TiTaGe2Si2 (F222)
functional: DFT-r2SCAN
density of states within about 0.4 eV of the Fermi level: 0.281 states/eV per atom

Si7C3Ge4 (R3m, #160), neutral Si vacancy (site 4 of 7), 42 atoms per supercell
functional: DFT (LDA)
density of states within about 0.4 eV of the Fermi level: 0.155 states/eV per atom